| formula | space group | functional | cell volume per atom [Å3/atom] |
|---|---|---|---|
| intermetallic BaAg2ZnSn | Imm2, no. 44 | PBEsol | 23.9 |